Computed values

At the DFT-r2SCAN level, the 2p core orbital of titanium in Ti6AlBi (space group No. 38) (reference: titanium, in space group 194) shows a core-level shift of -0.25 eV and a relaxation contribution to the binding energy shift of 0.05 eV.